* low quartz (silica), germanium at the silicon position complexed with tin at the silicon position (Ge_Si–Sn_Si), charge -1, spin 1/2, about C1 symmetry, nucleus: Si with 4 O at 1.58 to 1.63 Å, 3.34 Å from the atom with the most spin: PBEsol on HSE06 geometries (remark: a lower, rearranged state exists; the isotropic part lacks core polarization) Fermi-contact hyperfine coupling a for silicon-29 -16.5 MHz, ²⁹Si dipolar hyperfine coupling T (A∥ = a_iso + 2T) -0.83 MHz
* h-boron nitride [P6_3/mmc], nitrogen vacancy complexed with the hydrogen interstitial (V_N–H_i), defect charge 0, lattice constants taken from experiment: r2SCAN (remark: the vacancy's electrons may be shared out unevenly) Bader partial charge q on one boron atom lying 2.9 Å from the defect center 2.22 e, Bader partial charge q on one nitrogen atom lying 2.9 Å from the defect center -2.23 e, Bader partial charge q on one nitrogen atom lying 3.0 Å from the defect center -2.23 e, Bader partial charge q on one nitrogen atom lying 3.1 Å from the defect center -2.21 e, average Bader charge of 2 N atoms 3.2 Å from the defect center -2.22 e, Bader partial charge q on one boron atom lying 3.4 Å from the defect center 2.23 e
* otherwise clean InN(11-20), reaction H2(g) + C2H5* → H* + C2H6(g) (exchange with a surface group; the molecule's H atom bonds to the surface group's C atom, and the rest of the molecule stays on the surface) at a surface In atom, a neighbouring N bears H, 1.40 nm² cell: r2SCAN+rVV10 net charge of the reacting In atom from Bader analysis of the transition state 1.52 e, net charge of the reacting C atom from Bader analysis of the transition state -0.33 e
* surface step Al(CH3)2* + NiCl2* → Al(CH3)2Cl* + NiCl* on the aluminum-terminated (10-11) face of Ni2Al3: harmonic transition-state theory on RPBE//rev-vdW-DF2 (remark: the saddle is only one stage's, and another may be higher; DFT didn't follow the whole path) log10 of the forward rate constant in site⁻¹ s⁻¹ at 200 °C and unit coverages 8.5, log10 of the forward rate constant in site⁻¹ s⁻¹ at 300 °C and unit coverages 9.1, log10 of the forward rate constant in site⁻¹ s⁻¹ at 400 °C and unit coverages 9.5, log10 of the reverse reaction rate per site in s⁻¹ at unit coverages and 300 °C 8.2
* bimolecular gas-phase exchange SiF4 + SiCl(CH3)3 → SiClF3 + SiF(CH3)3: PBE0-D3(BJ)//ωB97X-D3(BJ) (remark: not checked against measurements) molar reaction enthalpy ΔrH at T = 298 K 16.5 kJ mol⁻¹
* GaF3···CH3SH precursor complex on the gas-phase protolysis pathway to Ga(CH3S)F2 + HF, total electron spin 0: ωB97X-D3(BJ) entropy difference ΔS vs. free reactants (298 K, 1 bar) -141.0 J/(mol K), net Hirshfeld charge on the first reactant moiety -0.39 e
* H-Ge(100) surface (2×1, 1 H on each dimer atom), etch step (*Ge)2GeI2 → the surface without it + GeI2(g) (GeI2 leaving; once the site has reacted with 1 HI), 1.28 nm² slab model: RPBE//r2SCAN+rVV10 (remark: r2SCAN+rVV10 missed its lab check on barriers; the saddle may be that of another motion) ΔE‡ 0.53 eV, reverse barrier from the adsorbed products -0.16 eV, overall reaction barrier, taken as the greatest climb from any state to a later one on the energy profile including desorption 0.69 eV
* zinc-blende GaAs [F-43m], As on Ga's site next to Ga on As's site, charge +1, spin 1/2, about Cs symmetry, nucleus: Ga with 3 Ga at 2.39 to 2.49 Å and 1 As at 2.52 Å, part of the defect and with the most spin: DD-PBE0 on HSE06 geometries (remark: probably depends on the cell's size; sensitive to the k-mesh) N↑ − N↓ in the atom's Voronoi cell 0.199 electrons